Calculated properties

hexagonal cesium manganese fluoride was studied in r²SCAN+U, where its heat of formation equals -3.0 eV per atom.

inverse trirutile Cr2WO6 (P4_2/mnm, #136) (start: r²SCAN) was studied in G₀W₀@r²SCAN, where its QP gap E_g from r2SCAN-based G0W0 equals 2.03 eV, its spin-conserving E_g^dir (G0W0/r²SCAN) equals 2.24 eV, its spin splitting of the conduction band edge (r2SCAN+G0W0) equals 0.00 eV and its valence band edge spin splitting (G0W0 on r2SCAN) equals 0.00 eV.

Ca2Zn2Te (P-6m2) (no spin) was studied in DFT-r2SCAN, where its calculated density equals 4.22 g/cm³, its cohesive energy E_c equals 2.70 eV per atom and its N(E_F) equals 0.626 per eV per atom.

Within DFT-r2SCAN, ferroelectric strontium bismuth tantalate is found to have a calculated density of 8.66 g/cm³, an energy relative to competing phases of -19 meV/atom and a cohesive energy E_c of 6.02 eV per atom. Experiment gives it a density of 8.785 g/cm³ (orthorhombic layered perovskite, theoretical density from lattice constants).

Within r²SCAN, with faces that a learned potential relaxed and DFT didn't, Li5Tl2 (R-3m, #166) is found to have an E_f (5 nm NP, from slabs relaxed by MLIP, not DFT) of -0.164 eV per atom.

LaGaSe2 (Cmcm) was studied in DFT-r2SCAN, where its cell volume per atom equals 28 Å³/atom.

Pd (Fm-3m) was studied in DFT-r2SCAN, where its {001} Wulff area fraction equals 13.8 %.

KPrO2 (R-3m, #166) was studied in DFT-r2SCAN, where its bulk modulus equals 75 GPa.

Within DFT-r2SCAN, edgarbaileyite (Hg6Si2O7) is found to have a r2SCAN electronic dielectric constant of 5.27.

Within DFT-r2SCAN, Ba2Pd3P3 (Immm, #71) is found to have a cell volume per atom of 21 Å³/atom.

thallium gallium telluride (TlGaTe2) (I4/mcm, #140) was studied in r²SCAN+rVV10, where its magnetization M equals 0.0 μ_B/atom.

the (11-26) Zr6CO surface (R32, #155) was studied in DFT-r2SCAN, where its surface energy equals 1.8 J m⁻².

Within HSEsol, stannite Cu2ZnSiTe4 (I-42m) is found to have a cell volume per atom of 26 Å³/atom.

Within rev-vdW-DF2, AsS2 (C2/m, #12) is found to have a sliding barrier ΔE_slide of 1.52 meV/Å^2.

Cd2AsBr (I-42d, #122) was studied in r²SCAN+rVV10, where its calculated density equals 5.15 g/cm³, its energy relative to competing phases equals 47 meV/atom and its cohesive energy E_c equals 2.23 eV per atom.

the (001) SmTiO3Cl surface (C2/m, #12) was studied in DFT-r2SCAN (remark: 4f levels left out), where its IP equals 7.6 eV.

the (001) Mg2Cd3TeS4 surface (I-4m2, #119) was studied in DFT-r2SCAN, where its surface energy equals 0.5 J m⁻².

Ag on Cd's site in Cd4Se3S (Pmn21) was studied in r²SCAN+rVV10, against HSE06's band edges, where its acceptor ionisation energy (E_A − E_V) equals 0.66 eV, its deepest defect transition level, from the nearer of the VBM and CBM equals 0.66 eV, its defect PL peak position equals 0.86 eV and its defect capture barrier E_b (classical) equals 0.95 eV.

La4Cu3O4S4 (I-42m) was studied in DFT-r2SCAN, where its bulk modulus equals 82 GPa.

Within the study of doping limits (r²SCAN, against HSE06's band edges), MgZn3O4 (Cm, #8) is found to have an n-type doping limit below the conduction band minimum of -1.527 eV and a VBM-referenced Fermi energy at the hole-doping limit of 0.24 eV.

Within DFT-r2SCAN, the (100) Ca2Ga2GeO7 surface (P2_1, #4) is found to have a surface energy of 1.0 J m⁻².

SmMn6Sn6 (P6/mmm) was studied in DFT-r2SCAN, where its calculated density equals 7.58 g/cm³, its energy relative to competing phases equals 6 meV/atom and its N(E_F) equals 0.52 per eV per atom.

Ba3HfTa4O15 (Pc, #7) was studied in DFT-r2SCAN, where its bulk modulus equals 163 GPa.

TcAl6 (Cmcm) was studied in DFT-r2SCAN, where its charge-current spin polarization P_j (majority spin positive) equals 0.00 %, its smallest principal plasma frequency equals 2.49 eV, its free-carrier plasma frequency along the direction where it is highest equals 3.72 eV, its ρλ figure of merit equals 27.5 10⁻¹⁶ Ω m², its best-axis ρλ product equals 22.4 10⁻¹⁶ Ω m² and its resistivity–mean free path product along the least favorable axis equals 46.7 10⁻¹⁶ Ω m².

Within DFT-r2SCAN, the (001) LiErTe2 surface (P-42_1m, #113) is found to have a r2SCAN-calculated adsorption energy E_ads for NH3 of -1.38 eV.

Within DFT-r2SCAN, the (22-1) Ca7Sc16VSe32 surface (C2/m, #12) is found to have a surface energy of 0.4 J m⁻².

Within r²SCAN+rVV10, RhSn2 (I4/mcm, #140) is found to have a G-modulus of 58 GPa and an elastic modulus of 151 GPa.

Within DFT-r2SCAN, delta-Ni5Ga3 is found to have a magnetization M of 0.0 μ_B/atom.

Pd6Au3Te (P21/m) was studied in DFT-r2SCAN, where its computed E_g equals 0.0 eV.

Sn2SeBr2 (R-3m, #166) was studied in DFT-HSE06, where its computed E_g equals 1.2 eV.

Within DFT-PBEsol, Sc2Mg (Cmcm) is found to have a Wulff-averaged surface energy of 1.18 J m⁻², a dominant facet family's share of the equilibrium crystal shape (ECS) area of 28 %, an equilibrium crystal shape (ECS) flatness of 1.141, a crystal elongation from the Wulff construction of 1.03, a sphericity of the Wulff shape of 0.96 and an energy of formation for a particle 5 nanometres in size of 0.184 eV per atom.

Within RPA, on RPBE's structures, the (110) Bi3GaO6 surface (Cmc2_1, #36) (sites: 1) is found to have an E_ads(H) from the RPA of 0.28 eV.